Computed values

LDA run on AuF (space group I4/mmm) finished: density of states within about 0.2 eV of the Fermi energy = 1.019 states/eV per atom, mean carrier speed at the Fermi energy = 1.977 10⁵ m/s
HSE06 run on Ni4AlAs3 (space group P-6m2) finished: density of states within about 0.2 eV of the Fermi energy = 0.352 states/eV per atom
rev-vdW-DF2 run on WCrSi2C4 (space group P3m1), on the lattice of WMoSi2C4 finished: density of states within about 0.2 eV of the Fermi energy = 0.417 states/eV per atom, spin polarization around the Fermi energy = 6.55 %, max. atomic spin moment ms = 1.856 μB
WC run on CoPt8 (space group I4/mmm), (001) in-plane biaxial strain of +1.5% finished: density of states within about 0.2 eV of the Fermi energy = 1.403 states/eV per atom, spin polarization around the Fermi energy = -33.34 %, max. atomic spin moment ms = 2.145 μB
HSE06 run on Sn7C (space group Pmm2), -0.75% uniaxial strain parallel to [001] finished: density of states within about 0.2 eV of the Fermi energy = 0.092 states/eV per atom, E(ε) − E(0) = 0.312 meV/atom, uniaxial stress (+ tensile, − compressive) = -0.448 GPa
MS-B86bl run on Zr4GaGeC2 (space group P-6m2) finished: density of states within about 0.2 eV of the Fermi energy = 0.334 states/eV per atom
PBEsol run on Ru2Rh (space group I4/mmm) finished: density of states within about 0.2 eV of the Fermi energy = 0.963 states/eV per atom, mean carrier speed at the Fermi energy = 5.381 10⁵ m/s, direction-averaged Drude plasma frequency = 8.630 eV, ωp (basal plane) = 9.178 eV, Drude plasma energy ħω_p along the c axis = 7.414 eV, ⟨ρλ⟩ (orientational average) = 4.690 10⁻¹⁶ Ω m²
HSE06 run on YAgAs (space group P63/mmc) finished: density of states within about 0.2 eV of the Fermi energy = 0.451 states/eV per atom, arithmetic mean of the Voigt and Reuss shear moduli = 30.81 GPa, VRH-averaged elastic modulus E = 82.35 GPa, Poisson's ratio (Voigt–Reuss–Hill average) = 0.336, longitudinal wave velocity of the polycrystalline aggregate = 4.168 km s⁻¹, shear sound speed (polycrystalline) = 2.070 km s⁻¹
vdW-DF-C09 run on Cu3Rh2Pt (space group P3m1) finished: density of states within about 0.2 eV of the Fermi energy = 1.193 states/eV per atom
HSE06 run on BaAg2Ga (space group R-3m) finished: density of states within about 0.2 eV of the Fermi energy = 0.474 states/eV per atom, mean carrier speed at the Fermi energy = 6.508 10⁵ m/s, arithmetic mean of the Voigt and Reuss shear moduli = 16.81 GPa, VRH-averaged elastic modulus E = 44.12 GPa, elastic constant C11 = 82.65 GPa, elastic constant C12 = 33.55 GPa
r2SCAN run on LaPtSn (space group P-6m2) finished: density of states within about 0.2 eV of the Fermi energy = 0.462 states/eV per atom, mean carrier speed at the Fermi energy = 4.758 10⁵ m/s
TASK run on NiCo3Si4 (space group R3) finished: density of states within about 0.2 eV of the Fermi energy = 0.363 states/eV per atom
mBEEF run on TaMo4CN4 (space group P3m1) finished: density of states within about 0.2 eV of the Fermi energy = 0.383 states/eV per atom
HSE03 run on LaIr2B2N (space group I4/mmm), +1.6% uniaxial strain along [001] finished: density of states within about 0.2 eV of the Fermi energy = 0.124 states/eV per atom, E(ε) − E(0) = 2.583 meV/atom, uniaxial stress (+ tensile, − compressive) = 4.098 GPa
r²SCAN+rVV10 run on CMo2 (space group P-3m1), (10-10) in-plane biaxial strain of +0.75% finished: density of states within about 0.2 eV of the Fermi energy = 0.473 states/eV per atom, mean carrier speed at the Fermi energy = 6.448 10⁵ m/s, E(ε) − E(0) = 2.456 meV/atom, half-trace of the in-plane stress tensor (compression negative) = 4.244 GPa
HSE06 run on LaAg2GeSi (space group I4mm) finished: density of states within about 0.2 eV of the Fermi energy = 0.200 states/eV per atom
r2SCAN run on RhPdO2 (space group R-3m), -2% uniaxial strain along [11-20] finished: density of states within about 0.2 eV of the Fermi energy = 0.143 states/eV per atom, E(ε) − E(0) = 2.162 meV/atom, uniaxial stress (+ tensile, − compressive) = -3.069 GPa
MS-B86bl run on Zr2CuAl (space group Pmmm) finished: density of states within about 0.2 eV of the Fermi energy = 0.759 states/eV per atom, mean carrier speed at the Fermi energy = 4.165 10⁵ m/s
PBEsol run on TiPtNiZn (space group I-4m2) finished: density of states within about 0.2 eV of the Fermi energy = 0.639 states/eV per atom, mean carrier speed at the Fermi energy = 1.542 10⁵ m/s, arithmetic mean of the Voigt and Reuss shear moduli = 66.38 GPa, VRH-averaged elastic modulus E = 179.1 GPa, elastic constant C11 = 227.9 GPa, elastic constant C12 = 185.4 GPa
HSE06 run on V5Al (space group Cmmm) finished: density of states within about 0.2 eV of the Fermi energy = 0.571 states/eV per atom, arithmetic mean of the Voigt and Reuss shear moduli = 75.09 GPa, VRH-averaged elastic modulus E = 198.6 GPa, Poisson's ratio (Voigt–Reuss–Hill average) = 0.322, longitudinal wave velocity of the polycrystalline aggregate = 7.021 km s⁻¹, shear sound speed (polycrystalline) = 3.595 km s⁻¹
LDA run on Ba3La (space group P-6m2) finished: density of states within about 0.2 eV of the Fermi energy = 1.463 states/eV per atom, mean carrier speed at the Fermi energy = 2.240 10⁵ m/s
PBEsol run on Ru2Al3 (space group I4/mmm), (110) in-plane biaxial strain of -4.5% finished: density of states within about 0.2 eV of the Fermi energy = 0.250 states/eV per atom, E(ε) − E(0) = 78.27 meV/atom, half-trace of the in-plane stress tensor (compression negative) = -23.04 GPa
WC run on TaSi (space group Cmcm) finished: density of states within about 0.2 eV of the Fermi energy = 0.517 states/eV per atom
rMS-RPBEl run on CaMg2Ni2 (space group I4/mmm) finished: density of states within about 0.2 eV of the Fermi energy = 0.474 states/eV per atom